DFT-r2SCAN predicts that the recoil ejection of F from the surface of Si(110), with one H on each top Si atom, then modified (added HF: 1.6 per nm²) (kick along the outward normal to the F atom, which has 1 F-Si bond to the surface and is outermost, 1.25 nm² cell at 0 K) (remark: Bader's method divides the host's own bonds unreliably) has a mean partial charge from Bader analysis on the silicon attached to it before momentum transfer of 2.10 e.